Simulation summary

PBEsol gives alpha-cristobalite-like CO2 in P41212 an enthalpy of formation of -0.97 eV/atom.
PBEsol predicts that the tetragonal CuLaOSe(100) surface in P4/nmm, no. 129 (8.0 Å film) has a CBM depth below vacuum of 2.26 eV.
HSE06@PBE gives tetragonal ordered Si0.5Ge0.5C in P-4m2, no. 115 a calculated minimum vertical band gap of 2.339 eV.
PBE gives the (11-20) surface of CdPb in P-6m2 (6.8 Å film) (remark: doubtful: it includes the strain energy of another functional's geometry) a surface energy of 0.25 J m-2.
PBE gives Al4AsP2Sb in Cm a theoretical density of 3.224 g/cm³, an avg. NN distance r_NN of 2.433 Å, a length of lattice vector a of 13.44 Å, a unit-cell parameter b of 4.057 Å, a c lattice constant of 7.032 Å and an interaxial angle β in the conventional cell of 100.1 degrees.
PBEsol gives the hexagonal CaKCO3F(11-20) surface in P-6m2, no. 187 (5.1 Å film) a calculated energy gap of 4.07 eV.
SevenNet-0 (machine-learned potential) gives hexagonal NiCeAs in P63/mmc, no. 194 a min. optical phonon freq. at Γ (imag. as negative) of 16.02 cm^-1.
r2SCAN predicts that the point defect Al_Ge (site 3 of 7) in rhombohedral ordered Ge0.875Si0.125 in R3m, no. 160 (1 in 28) has a length of lattice vector a of 3.987 Å, a c lattice constant of 39.20 Å, a mean dopant–neighbour distance over the 4 closest atoms of 2.444 Å and a lattice volume change on a per-atom basis of 0.279 %.
rev-vdW-DF2 gives the B11 AgZr(110) surface in P4/nmm, no. 129 (7.3 Å film) (remark: doubtful: it includes the strain energy of another functional's geometry) a surface energy of 1.70 J m-2.
r2SCAN predicts that the orthorhombic NiSi(110) surface in Pmmn, no. 59 (11.0 Å film) has an E_vac − E_F of 4.84 eV. When NiSi (Pnma) is measured, the work function is 4.84 eV.
r2SCAN+D3(BJ) predicts that a two-dimensional structure of brucite-type H2CdO2 (4 layers) has a CBM depth below vacuum of 2.09 eV.
PBEsol predicts that monoclinic AlGaInScS6 in Cm, no. 8 has an average bond length from In to its 5 closest atoms of 2.563 Å and an average bond length from Sc to its 5 closest atoms of 2.557 Å.